At the r²SCAN+rVV10 level, P42/nmc Nb4O5(100) on Pbam Ti9Se2(010) shows a work of separation of 2.71 J/m², a shortest distance across of 1.88 Å and a contact potential of 0.0517 eV. At the r²SCAN+rVV10 level, a film of BiGaO3 (001) (Pcca) on TiO2 (112) (I41/amd) shows a work of separation of 1.45 J/m², a shortest distance across of 1.86 Å and an interface dipole of -0.631 eV. At the r²SCAN+rVV10 level, a film of Sr3Sn2O7 (100) (Cmcm) on Ba2SnO4 (001) (I4/mmm) shows a work of separation of 1.57 J/m², a shortest distance across of 2.50 Å and an interface dipole of 0.496 eV. At the r²SCAN+rVV10 level, Sn (100) deposited on fluorite-structured ThO2 (111) (remark: this method failed a lab check: a work of adhesion's change between two substrates) shows a work of separation of 0.540 J/m², a work of adhesion (at most twice the metal's surface energy) of 0.539 J/m² and a contact angle of 95.3 degrees. At the r²SCAN+rVV10 level, P63/mmc InGaO3(10-10) on P63/mmc WSe2(0001), fit 2 shows a work of separation of 0.428 J/m², a shortest distance across of 2.89 Å and an interface dipole of 0.645 eV. According to r²SCAN+rVV10, I4/mmm Rb2HgO2(001) on Fm-3m GeTe(100) has a work of separation of 0.271 J/m², a shortest distance across of 3.75 Å and an interface dipole of -0.909 eV. According to r²SCAN+rVV10, a film of GeTe (100) (Fm-3m) on CuGaO2 (01-12) (R-3m) has a work of separation of 0.590 J/m², a shortest distance across of 3.03 Å and an interface dipole of -0.326 eV. At the r²SCAN+rVV10 level, a film of Sn (100) (I41/amd) on NiMnSb (110) (F-43m) shows a work of separation of 1.39 J/m², a shortest distance across of 2.55 Å and a contact potential of -0.511 eV.